Computed values

According to DFT-r2SCAN, the oxygen vacancy with an added fluorine atom near the interface of amorphous Al<sub>2</sub>O<sub>3</sub> deposited on β-Ga<sub>2</sub>O<sub>3</sub>(-201) (site 6.0 Å deep in the β-Ga<sub>2</sub>O<sub>3</sub> layer from interface 1) (remark: one site in one model; shallow levels aren't counted) has a stable charge across the gap of β-Ga2O3 of 1 e.